Calculated properties

compound; system; functional; remark; quadrupole coupling constant C_Q of ¹¹⁵In [MHz]; EFG asymmetry parameter η
low-density a-InGaZnO4 model with ρ = 5.53 g·cm⁻³; "In atom (bonded to 6 O; 2.71 Å from the defect) at interstitial H (charge -1; as a hydroxyl; nearest metals Ga at 2.2 Å, Zn at 2.4 Å, In at 2.7 Å, Ga at 2.8 Å and Zn at 2.9 Å)"; DFT-r2SCAN; "such values missed their lab check, which had only other elements; a learned potential made the glass; metals trap two of the electrons, and in HSE06 such forms are almost never as stable as charge +1; includes a lasting rearrangement of the glass"; -203; 0.67